Simulation summary

* MgAlBF8 (space group Cm): HSE06+D3(BJ) (remark: doubtful) excess enthalpy over a mechanical mixture of C2/m MgB2F8 and C2/m MgAl2F8 10.14 meV/atom